DFT results

The reaction PhSH → SPh* + H* (by S-H scission, opening one of the surface's Si-O bonds; PhSH = benzenethiol) on amorphous SiO2 with 4.1 OH per nm² (1.45 nm² cell, gas at 10 Pa) was studied in transition-state theory on rev-vdW-DF2//r2SCAN+rVV10 (remark: this method missed its lab check on sticking probabilities; one patch of a glass that a learned potential made; the product can fall back, so it assumes a further step that takes 1 s; the slab has a lower form; with estimated vibrations), where its base-10 logarithm of the per-site net rate in s⁻¹ at 150 °C, assuming no competing reactions equals -18.3, its base-10 logarithm of the per-site net rate in s⁻¹ at 250 °C, assuming no competing reactions equals -17.7, its base-10 logarithm of the per-site net rate in s⁻¹ at 350 °C, assuming no competing reactions equals -17.3 and its base-10 logarithm of the per-site net rate in s⁻¹ at 450 °C, assuming no competing reactions equals -17.1.